GGA-PBE gives the (10-10) surface of WAs in P63mc (7.9 Å film) a surface formation energy of -0.1 J m⁻². GGA-PBEsol gives the (10-10) surface of B8 MgTe (slab thickness = 18.1 Å) a surface formation energy of 0.5 J m⁻². GGA-PBE gives the (001) surface of W2Re in Fmmm (6.6 Å film) (remark: doubtful: it includes the strain energy of another functional's geometry) a surface formation energy of 3.3 J m⁻². GGA-PBE predicts that the (010) surface of In6P5As in Cm, #8 (slab thickness = 6.3 Å) (remark: doubtful: it includes the strain energy of another functional's geometry) has a surface formation energy of 0.6 J m⁻². LDA predicts that the (001) surface of rock-salt PbS in Fm-3m, #225 (slab thickness = 8.8 Å) has a surface formation energy of 0.4 J m⁻². r²SCAN predicts that the (110) surface of yttrium scandium nitride (YScN2) in P4/mmm, #123 (slab thickness = 21.3 Å) (remark: doubtful: it includes the strain energy of another functional's geometry) has a surface formation energy of 1.1 J m⁻². GGA-PBE predicts that the (0001) surface of beta-Si3N4 (slab thickness = 7.3 Å) has a surface formation energy of 2.7 J m⁻². Measurements on Si3N4 (phase not stated) find a mean surface energy of 1.8 J/m² (powder, clean, not oxidised). PET-OMAD-S (machine-learned potential) gives the (11-20) surface of Cd3Zn2S3Se2 in R3m, #160 (slab thickness = 4.1 Å) a surface formation energy of 0.3 J m⁻².